DFT results

When S1 Se1 Zn2 (P3m1) (at 3 gigapascals) is calculated with DFT (LDA), the lowest zone-centre optic mode frequency (negative when imaginary) is 29.46 1/cm.